Calculated properties

Crystal; Space group; Method; Volume [Å³ per atom]
Rh3 Si2; C2/m; rev-vdW-DF2; 14.2